Compound; Symmetry; Case; Method; Result
HfSTe; -; atomically thin sheet; DFT-HSE06; computed band gap 0.59 eV
Ag₈In; I4/mmm; (100) facet, 13.0 Å film; SevenNet-0 (machine-learned potential); specific surface energy 0.86 J m-2
D022 TaAl3; I4/mmm; Mn substituting for Ta, 1 in 9; DFT-PBEsol; "DOS within ~0.4 eV of EF 0.212 states/eV per atom; spin polarization around the Fermi energy 5.16 %; net spin magnetic moment per cell 1.958 Bohr magnetons; max. atomic spin moment ms 2.136 Bohr magnetons"
InTeH; P1; -; r2SCAN+D3(BJ); "cell parameter a 4.329 Å; unit-cell parameter b 4.331 Å; unit-cell parameter c 11.02 Å"